DFT results

| Formula | Case | Method | Result |
|---|---|---|---|
| product adduct in the gas-phase ligand-exchange reaction of TiHF3 with SiH4 to give TiH2F2 and SiH3F | singlet | ωB97X-D3(BJ) | r(Ti–F) of the scissile bond 2.17 Å; Mayer bond order of the Ti–F bond broken in the reaction 0.21; r(Si–H) of the scissile bond 2.55 Å; Mayer bond order of the Si–H bond broken in the reaction 0.07; titanium–hydrogen distance for the bond that the reaction forms 1.69 Å; Ti-H Mayer bond order (bond formed by the reaction) 0.88 |
| gas-phase proton-transfer reaction TiCl3F + HF → TiCl2F2 + HCl | - | ωB97X-D3(BJ) | length of the newly formed Ti–F bond in the first product 1.74 Å; MBO(Ti–F) for the new bond in the first product 1.02; Hirshfeld charge q(Ti) in the first product 0.63 e; new H–Cl bond length in the second product 1.28 Å; MBO of the newly formed H–Cl bond in product 2 0.99 |
| prereaction complex for the ligand exchange RhF6(g) + TiCl4(g) → RhClF5(g) + TiCl3F(g) | quartet | ωB97X-D3(BJ) | titanium–fluorine distance for the bond that the reaction forms 1.97 Å; Ti-F Mayer bond order (bond formed by the reaction) 0.44 |